ZrCrAlC(11-20) surface in P-6m2, #187 (6.1 Å thin film) was studied in HSE06, where its calculated VBM–CBM gap equals 0.00 eV.

Within HSEsol, CuInSn2(110) surface in P4/mmm, #123 (4.5 Å thin film) is found to have a calculated VBM–CBM gap of 0.00 eV.

A (100) film of CoZnSn (ca. 10 Å thick, in the ordered crystal's own setting, outermost Co sites occupied by Fe) was studied in HSE06, where its calculated VBM–CBM gap equals 0.00 eV.

Within HSE06, TiMnIrSn(110) surface in F-43m, #216 (6.5 Å thin film) (remark: doubtful) is found to have a calculated VBM–CBM gap of 0.00 eV.

Within HSE03, Zr4TiIn3(100) surface in I4/mmm, #139 (8.7 Å thin film) is found to have a calculated VBM–CBM gap of 0.00 eV.

Sc4CP2 in Pbam, #55 was studied in HSEsol, where its calculated VBM–CBM gap equals 0.00 eV.

A (100) film of SrPd2Sb2 (about 14 Å thick, with Pt for the outermost Pd) was studied in HSE06, where its calculated VBM–CBM gap equals 0.00 eV.

Within HSE06, Ba2AgSi(11-20) surface in R3m, #160 (4.6 Å thin film) is found to have a calculated VBM–CBM gap of 0.00 eV.

Within PBEsol, Bi2O2Se(001) surface in C2/c, #15 (11.5 Å thin film) is found to have a calculated VBM–CBM gap of 1.41 eV.

Within HSE06, Y2NiZnO6(11-20) surface in R-3, #148 (5.4 Å thin film) is found to have a calculated VBM–CBM gap of 2.00 eV.

Hf3Ti3GeSi2(10-10) surface in P-62m, #189 (6.0 Å thin film) was studied in HSE06, where its calculated VBM–CBM gap equals 0.00 eV.

Sc6Zn5Si(010) surface in Cmmm, #65 (21.0 Å thin film) was studied in HSE06, where its calculated VBM–CBM gap equals 0.00 eV.

Within HSE06, V2Pd3Au3 in Fmmm, #69 is found to have a calculated VBM–CBM gap of 0.00 eV.

Within PBEsol, LaAu2ZnGa2(11-20) surface in P-3m1, #164 (8.7 Å thin film) is found to have a calculated VBM–CBM gap of 0.00 eV.

The (110) surface of Pt3Ag2 in I4/mmm (3.9 Å film) was studied in HISS, where its calculated VBM–CBM gap equals 0.00 eV.

YbGa2Al2(100) surface in I4/mmm, #139 (4.1 Å thin film) was studied in HSE06, where its calculated VBM–CBM gap equals 0.00 eV.